Calculated properties

An In atom (bonded to 6 O at 2.11 to 2.23 Å) in amorphous multicomponent oxide with In, Ga and Zn cations in a mole ratio of 2:1:1 (defect-free, quenched sample 8) was studied in r²SCAN with semicore states (remark: such values missed their lab check, which had only other elements; a learned potential made the glass; the sign means little, as η is near 1), where its ¹¹⁵In NQCC (C_Q) equals -156 MHz.
An O atom (neighbours Zn at 1.85 Å (which has 3 O), Ga at 1.87 Å (4 O), Ga at 1.91 Å (4 O); 1.99 Å from the defect) at an O vacancy (charge +2; the missing O was bonded to 1 Ga and 2 Zn; nearest metals Zn at 1.8 Å, Ga at 1.9 Å, Zn at 2.2 Å, Ga at 3.1 Å and Zn at 3.4 Å) in amorphous gallium-zinc oxide (1:2 Ga:Zn) (1 eV broadening, energy scale calibrated to ZnO's measured peak) was studied in r²SCAN with a full core hole (remark: such values missed their lab check; a learned potential made the glass; includes a lasting rearrangement of the glass), where its O K-edge absorption threshold (taken at a cross-section of 0.25 Mb) equals 532.35 eV, its absorption-weighted mean photon energy ⟨E⟩ at the O K edge from 528 to 548 eV equals 538.83 eV, its location of the 1st of 2 maxima in the O K-edge absorption cross-section equals 533.6 eV and its position of the 2nd of 2 oxygen K-edge absorption peaks equals 537.3 eV.
self-trapped holes (a peroxide at charge +2) in amorphous Ga-Zn oxide (Ga:Zn = 2:1) (Fermi level at the conduction band minimum, against the perfect film) was studied in DD-PBE0 (remark: a learned potential made the glass; not checked against measurements, and a related check on crystals missed), where its formation-energy standard deviation over sites, Fermi level set at the VBM, charge +2 equals 0.34 eV.
Ir on Ti's site in rutile TiO2 (P42/mnm) (charge +1, spin 1, about D2h symmetry, nucleus: O with 1 Ir at 1.97 Å and 2 Ti at 1.97 to 1.99 Å, 1.97 Å from the atom with the most spin, mean of 4 alike) was studied in HSE06, where its isotropic hyperfine parameter a for ¹⁷O equals -3.93 MHz, its ¹⁷O anisotropic HFCC A_aniso (A∥ = A_iso + 2A_aniso) equals -7.93 MHz, its CQ(¹⁷O) equals -5.03 MHz, its asymmetry of the EFG tensor equals 0.18, its Voronoi spin population of the atom equals 0.088 electrons and its local s-channel spin population (PAW-sphere projection) equals 0.001 electrons.
the reaction MoCp2Cl2* → Mo(cyclo[CCHCHCHCH])CpCl2* + H* on Mo(110) precovered with 14.3 Zn per nm² (1.75 nm² cell) was studied in optB88-vdW//rev-vdW-DF2 (remark: the same calculation in rev-vdW-DF2 missed its lab check on clean surfaces' barriers; the barrier may be too high, as the path starts above the reactants' lowest state; it binds differently on the clean surface), where its ΔEa,app (covered − clean), with gas-phase reference states equals 2.15 eV.
a single gold atom on the (110) face of aluminum was studied in transition-state theory on PBEsol with r²SCAN+rVV10's prefactor (remark: the same calculation in r2SCAN+rVV10 missed its lab check on barriers; the prefactor is assumed, and may be tenfold off), where its adatom-surface atom exchange rate per path at 25 °C equals 37000 s⁻¹, its adatom-surface atom exchange rate per path at 100 °C equals 1.4e+06 s⁻¹, its adatom-surface atom exchange rate per path at 250 °C equals 8.2e+07 s⁻¹ and its adatom-surface atom exchange rate per path at 400 °C equals 7.9e+08 s⁻¹.
Cr diffusion by exchange with a vacancy in trigonal Al3 Ni2 (P-3m1, #164) (on Ni's site, paired with a vacancy of Ni) was studied in r2SCAN (remark: not checked against measurements), where its solute–vacancy binding enthalpy at 0 K (positive when the pair is bound) equals 0.29 eV.
Within r²SCAN-D4/SMD//B3LYP-D4, water attack on cluster-modeled SiGe (Si(OH)2F-GeH3) with Si-Ge bond rupture in aqueous solution (3 further explicit waters, in pure water, associative path) (remark: this method missed its lab check; ωB97M-V's barriers for Ge and SiGe are far above those from measured etch rates) is found to have a ΔG‡ at 25 °C (maximum rise in G from the reactants or any prior minimum) of 60.5 kJ/mol and a log10(k_Eyring/s⁻¹) per bond at 25 °C in pure water of 2.2.
Within r²SCAN molecular dynamics, one impact of a neutral 15 eV Ar atom on clean MgO(100) surface (incident along the normal, aimed at a point 0.1 Å from the highest Mg atom, on a line that passes 0.10 Å from Mg at the top and 0.09 Å from O 2.1 Å below the top, slab at 0 K, depths below the host's highest atom, negative above it) (remark: one trajectory, not a mean) is found to have a projectile depth position (t = 1.3 fs) of -4.04 Å, a projectile depth position (t = 8.9 fs) of -3.39 Å, a projectile depth position (t = 16.5 fs) of -2.74 Å, a projectile depth position (t = 24.2 fs) of -2.09 Å, a projectile depth position (t = 34.6 fs) of -1.37 Å and a projectile depth position (t = 75.4 fs) of -1.51 Å.
Within r²SCAN on a learned potential's geometries, an excess sulfur atom in a-TiSi (mean over cells) (remark: one hop may have a higher saddle; an unconverged hop may be higher; a learned potential made the glass) is found to have a mean hop length along the easiest endless path of 1.3 Å.
Ga migration by the vacancy mechanism in Nb4N3 (I4/mmm) (on Nb's site, paired with a vacancy of Nb, rich limits set by the pure elements or spontaneous vacancies, ignoring other compounds) was studied in r2SCAN (remark: this method missed its lab check; diffusion in real samples may be far faster), where its Q with thermal equilibrium vacancies (Nb-rich limit) equals 4.93 eV and its Q with thermal equilibrium vacancies (N-rich limit) equals 3.30 eV.
An ordered monolayer of the thiol C18H38S (R-SH → RS* + ½ H2, R = octadecyl) on clean Ti(0001) (5.39 molecules per nm², 2 per cell) was studied in r²SCAN+rVV10 on rev-vdW-DF2 geometries (remark: not checked against measurements; r2SCAN+rVV10's magnetism here may be an artefact), where its substrate work function before coating equals 4.62 eV.
A defect pair of substitutional P on the Ge site and an interstitial O atom (P_Ge–O_i) in zinc-blende Si0.5Ge0.5 (an ordered alloy, charge 0, spin 1/2, about Cs symmetry, nucleus: Ge with 4 Si at 2.40 to 2.41 Å, 7.86 Å from the atom with the most spin, mean of 4 alike) was studied in PBEsol on HSE06 geometries (remark: this charge is never the stable one; probably depends on the cell's size; sensitive to the k-mesh; rough, as it's sensitive to the k-mesh; the isotropic part lacks core polarization), where its isotropic hyperfine coupling A_iso of the ⁷³Ge nucleus equals -13.6 MHz and its b(⁷³Ge) (hyperfine tensor with A∥ = a + 2b) equals -0.16 MHz.
Within r²SCAN ΔSCF on r²SCAN+rVV10 geometries, a surface Zn atom (bonded to 3 O, and to N of the adsorbate; 1.1 Å below the adsorbate-free surface's top heavy atom) beside the adsorbed product of the step O-H* + In(NMe2)3 → O-In(NMe2)2* + HNMe2 on hydroxylated wurtzite ZnO(0001), with 5.6 bridging OH per nm² (coverage 0.92 per nm²) (remark: its lab check passed, but had no case like this; the slab has an unscreened polarization field; the slab's own field lowers the top's lines by roughly 0.2 eV against the substrate's; the product may have lower forms; less sure, as electrons probably drifted into a level that the hole pulls down) is found to have a binding energy offset of the zinc 2p3/2 photoemission peak from the substrate's own peak of 0.18 eV.
A defect pair of substitutional Si on the Hf site and substitutional W on the Hf site (SiHf–WHf) in baddeleyite-type HfO2 (charge -1, spin 1/2, about C1 symmetry, nucleus: O with 1 Si at 1.70 Å and 2 Hf at 2.13 Å, 5.72 Å from the atom with the most spin) was studied in PBEsol on HSE06 geometries (remark: may be spin-contaminated), where its isotropic hyperfine parameter a for ¹⁷O equals 28.5 MHz, its ¹⁷O anisotropic HFCC A_aniso (A∥ = A_iso + 2A_aniso) equals 6.91 MHz, its CQ(¹⁷O) equals 2.32 MHz and its Voronoi spin population of the atom equals -0.044 electrons.
Within LAK on r²SCAN geometries, an O atom (bonded to 2 Ga and 1 Zn; 3.06 Å from the defect) at an O vacancy (charge +2; the missing O was bonded to 1 In, 1 Ga and 1 Zn; nearest metals Zn at 2.2 Å, In at 2.4 Å, Ga at 2.7 Å, Ga at 3.2 Å and Ga at 3.8 Å) in amorphous multicomponent oxide with In, Ga and Zn cations in a mole ratio of 1:4:1 (remark: such values missed their lab check; a learned potential made the glass) is found to have a ¹⁷O quadrupolar coupling constant C_Q of 5.92 MHz.
Within HSE06, a near-interface Si vacancy at nitrided SiO2 on the polar faces of 4H-SiC (1.3 Å into the 4H-SiC from interface 2, the C face, (000-1), of 4H-SiC against nitrided SiO2, at a site bonded to 2 C + 2 N) (remark: one site in one model; this method missed its lab check) is found to have a Fermi contact term of the C-13 hyperfine interaction on the highest-spin-density atom, charge state -3 of 163.8 MHz.
A surface Ti atom (bonded to 5 N, and to I of the adsorbate; 0.1 Å below the adsorbate-free surface's top heavy atom; one of 2 alike) beside the adsorbed product of the step SiH2I2 → SiH2I* + I* on clean TiN(100) (coverage 0.86 per nm²) was studied in RPBE ΔSCF on r²SCAN+rVV10 geometries (remark: its lab check passed, but had no case like this; the program warned about the relaxation's electronic state; its calibration, in a metal, may not carry over; the product may have lower forms), where its Ti 2p3/2 BE (vs. EF, one-point calibration to experiment) equals 454.92 eV.
Substitutional As on the Zr site (AsZr) in monoclinic ZrO2 (net spin 1 μB at charge 0 and 0 μB at charge -1) was studied in DD-r²SCAN (remark: one charge is never the lowest (negative U); such values missed their lab check), where its classical (Franck-Condon) emission energy for radiative electron capture at charge 0 equals 2.41 eV and its vertical photoionisation energy for electron release from charge state -1 equals 4.84 eV.
SiH4 on Si-terminated tetragonal MoSi2(112) with 4.8 preadsorbed Cl atoms per nm² (1.24 nm² cell) was studied in RPBE//rev-vdW-DF2 (remark: the same calculation in rev-vdW-DF2 missed its lab check on clean surfaces), where its ΔE_ads (negative for stable adsorption) equals 0.23 eV and its change in E_ads with respect to the pristine surface (positive = less strongly bound) equals 0.13 eV.
Within LDA, polar orthorhombic (Pca21) Hf0.5Zr0.5O2 with La on 3.12% of the cation sites and H on 1.56% of the anion sites (stress-free, one quasi-random Zr16Hf15LaO63H cell, uniform polarization reversal with oxygen crossing the cation planes, through Pbcm) (remark: not checked against measurements) is found to have an activation barrier for ferroelectric switching of 144.5 meV per formula unit, a ΔE(reversed − initial), same dopant site occupancy of 0.7 meV per formula unit and a Ps = ΔP/2 along the c axis of 66.3 μC/cm2.
the reaction Ir(MeCp)(cod)* → Ir(MeCp)* + cod* on Ir(211) precovered with 7.7 O per nm² (1.82 nm² cell, cod: 1,5-cyclooctadiene) was studied in harmonic transition-state theory on r²SCAN+rVV10//rev-vdW-DF2 (remark: the same calculation in rev-vdW-DF2 missed its lab check on clean surfaces' barriers; DFT didn't follow the whole path; may be too fast, as any rise to the separated fragments isn't counted), where its log10 of the reactive sticking coefficient at 300 °C, neglecting site blocking by the layer equals 0.0.
Within r²SCAN+rVV10, the band of the B-O stretch of O bonded to B and Hf (mixed with the B-O stretch of OH bonded to B and Hf; B-O stretch of O bonded to B and Si; one mode per cell) at the reacting site after the step B-O-H* + HfCl4 → B-O-HfCl3* + HCl (earlier: BCl3 binds at O-H and loses Cl as HCl, then H2O replaces the grafted group's Cl with OH, releasing HCl (twice)) on α-cristobalite SiO2(101) with 4.9 single silanols per nm² (1.6 nm² cell) (remark: the product may have lower forms) is found to have an average length of the bonds undergoing the stretching vibration of 1.344 Å, a Cartesian IFC between the bonded atoms in the bond direction of 31.7 eV/Å² and a participation of the named motion in the band of 46 %.
NH3-facilitated splitting of the Si(OH)3-OB(OH)2 cluster (borosilicate glass model) at its Si-O linkage by a water molecule in aqueous medium (3 further explicit waters, etchant at 1 mol/L, associative path) was studied in ωB97M-V/C-PCM//B3LYP-D4 (remark: this method missed its lab check), where its ΔG‡ at 25 °C (maximum rise in G from the reactants or any prior minimum) equals 55.7 kJ/mol and its log10 of the Eyring rate constant per bond (s⁻¹) at 25 °C and 1 M etchant equals 3.0.